DFT results

DFT-r2SCAN predicts that Cu2GaBTe4 (#82) (+1% axial strain along [100] at fixed cross-section) has an energy difference ΔE with respect to the unstrained lattice of 0.732 meV atom⁻¹ and an applied uniaxial stress (σ > 0 for tension) of 0.943 GPa.
MS-B86bl predicts that HfTi2Cu3 (#164) (using the HfTi2Zn3 cell parameters) has a density of states N(E) averaged over approximately E_F ± 0.2 eV of 0.663 states/eV per atom, a degree of spin polarisation around E_F of 7.78 % and a maximum spin magnetic moment on a single atom of 0.879 Bohr magnetons.
SCAN gives Ba2Ag2S2Se (C2/m) (remark: doubtful: it includes the strain energy of another functional's geometry) a formation energy of -1.4 eV atom⁻¹.
DFT (LDA) predicts that HfSnS2Se2 (#164) (-1% equibiaxial strain in (0001)) has a mean atomic volume of 22 Å3/atom.
HISS predicts that Ag2CdVTe4 (I-42m) (remark: doubtful: it relaxed to a cell whose proportions differ from the given one's by over 8%) has a net magnetic moment μ of 0.1 μB per atom.
DFT-r2SCAN gives CsRbGeCl4 (#107) (ε_[110] = +2%, uniaxial) an energy difference ΔE with respect to the unstrained lattice of 0.951 meV atom⁻¹ and an applied uniaxial stress (σ > 0 for tension) of 0.459 GPa.
PET-MAD-S 1.6+D3(BJ) (machine-learned potential) predicts that Li2CaMgBrCl5 (P1) has a Hill-averaged shear modulus G_H of 17.19 GPa, a VRH Young's modulus of 44.02 GPa, a max. Γ phonon freq. (computed cell) of 324.8 cm^-1, an excess enthalpy over a mechanical mixture of R3 Li2CaMgCl6 and R3 Li2CaMgBr6 of 0.328 meV atom⁻¹, a polycrystalline Poisson's ratio ν (Hill average) of 0.281 and a polycrystalline P-wave velocity of 4.701 km/s.
DFT-PBEsol predicts that NbVPt8 (Cmmm) (on the lattice of NbVAu8) has a density of states N(E) averaged over approximately E_F ± 0.2 eV of 1.228 states/eV per atom.
DFT-r2SCAN gives Mg2Cd2Se3S (#1) a D_calc of 4.342 g/cm³, a mean nearest-neighbour distance of 2.537 Å, a lattice parameter a of 4.054 Å, a cell length b of 6.507 Å, a c lattice constant of 8.119 Å and an average distance d_avg from S to the 4 nearest atoms of 2.530 Å.
DFT-PBEsol gives L12 MnPt3 (ε_biax = +2% in the (111) plane, all other strains zero) a net magnetic moment μ of 1.1 μB per atom. When unstrained MnPt3 (Cu3Au type, Pm-3m) is measured, the saturation moment per atom is 1.03 μB (77 K).
DFT-PBEsol predicts that Ag2AuTlTiTe4 (#111) (remark: doubtful) has a static dielectric constant of 12.
rVV10 predicts that Hf2SnS5Se (#156) has a wavenumber of the lowest-lying optical phonon at the Brillouin zone centre (negative if imaginary) of 19.11 cm^-1.
DFT-HSE06 predicts that La2NiP2 (#139) has a mean atomic volume of 25 Å3/atom.
DFT-r2SCAN gives Ba2SrPbPt2O6 (Cm) (remark: without LO-TO splitting) a highest phonon wavenumber at q = 0 (without LO–TO splitting) of 584 cm^-1.
SCAN+rVV10 predicts that MgCdSn2Sb4 (#82) (remark: doubtful: the gap is so narrow that the bands may be crossed or inverted) has a theoretical minimum direct energy gap of 0.052 eV.
DFT-PBEsol gives SiGe (#51) a formation energy of 0.0 eV atom⁻¹.